AM05 gives Ge substituting for Nb in NbAu2 (space group P6/mmm) (1 in 9) a N(E) within ~0.4 eV of E_F of 0.468 states/eV per atom.